Calculated properties

intermetallic Ti3Nb3Sn2 (R32, No. 155) | r2SCAN meta-GGA | Curie Weiss temperature 72 K
intermetallic Ti2Pt2GaAl (P-6m2, No. 187) | r2SCAN meta-GGA | Curie Weiss temperature 16 K
Cr2O3 (R-3) | r2SCAN meta-GGA | Curie Weiss temperature -300 K; vs observed: Cr2O3 (Al2O3 type, R-3c): Curie-Weiss temperature -485 K
strontium vanadium oxide (SrV2O4) (Pmmn, No. 59) | r2SCAN meta-GGA | Curie Weiss temperature -30 K | fastest magnon speed 16 km/s
strontium silver manganese oxide (SrAg3Mn4O12) (Im-3, No. 204) | r2SCAN meta-GGA | Curie Weiss temperature 166 K
intermetallic VCoRhCu (F-43m, No. 216) | r2SCAN meta-GGA | Curie Weiss temperature -47 K
hafnium vanadium copper germanide (HfVCu2Ge4) (P4mm, No. 99) | r2SCAN meta-GGA | Curie Weiss temperature 1.9 K
copper chromium zirconium sulfide (CuCrZrS4) (P2/m, No. 10) | r2SCAN meta-GGA | Curie Weiss temperature 49 K | fastest magnon speed 4.7 km/s
lithium molybdenum oxide (LiMo2O4) (C2/c, No. 15) | r2SCAN meta-GGA | Curie Weiss temperature -715 K
Ag3OF2 (C2/m, No. 12) | r2SCAN meta-GGA | Curie Weiss temperature 69 K
zirconium vanadium arsenide (ZrVAs) (I4/mmm, No. 139) | r2SCAN meta-GGA (remark: The state that began with all its spins parallel has lost its moments, and lies 34 meV per spin above this order in r2SCAN, which is far less than parallel spins do in the model. So its spins don't follow the model, and none of these values can be relied on) | Curie Weiss temperature -522 K
intermetallic Ti2VPd (P4/mmm, No. 123) | r2SCAN meta-GGA (remark: With all its spins parallel, the crystal lies 17 meV per spin above this order in r2SCAN, which is far more than in the model. So its spins don't follow the model, and none of these values can be relied on) | Curie Weiss temperature 102 K
rubidium iridium tungsten oxide (RbIrWO6) (Imma, No. 74) | r2SCAN meta-GGA | Curie Weiss temperature -6.2 K
tantalum vanadium boride (Ta2VB6) (P6/mmm, No. 191) | r2SCAN meta-GGA (remark: The state that began with all its spins parallel has lost its moments, and lies 1.7 meV per spin above this order in r2SCAN, which is far less than parallel spins do in the model. So its spins don't follow the model, and none of these values can be relied on) | Curie Weiss temperature -57 K
intermetallic CaFe2Ga9 (P6/mmm, No. 191) | r2SCAN meta-GGA | Curie Weiss temperature -6.1 K
TiAl (Pmma) | r2SCAN meta-GGA | Curie Weiss temperature 155 K
indium chromium fluoride (In2CrF4) (P2/m, No. 10) | r2SCAN meta-GGA | Curie Weiss temperature 3.2 K
V4AlSn (P4/mmm) | r2SCAN meta-GGA (remark: The state that began with all its spins parallel has lost its moments, and lies 38 meV per spin above this order in r2SCAN, which is far more than parallel spins do in the model. So its spins don't follow the model, and none of these values can be relied on) | Curie Weiss temperature 1260 K
europium nickel phosphide (EuNi2P2) (I4/mmm, No. 139) | r²SCAN+U | Curie Weiss temperature -30 K; vs observed: Curie-Weiss temperature -124 K
RbEuPSe4 (P21/m, No. 11) | r²SCAN+U | Curie Weiss temperature 1.2 K
titanium copper antimonide (Ti2CuSb3) (P-4m2, No. 115) | r2SCAN meta-GGA | Curie Weiss temperature 27 K
CrNi5 (P-62m) | r2SCAN meta-GGA | Curie Weiss temperature 149 K
lead europium iodide (PbEu2I6) (R-3m, No. 166) | r²SCAN+U | Curie Weiss temperature 5.6 K
intermetallic MnGa (I4/mmm, No. 139) | r2SCAN meta-GGA | Curie Weiss temperature -2620 K; vs observed: Mn0.50Ga0.50 (alloy): Curie-Weiss temperature -377 K (673 to 958 K)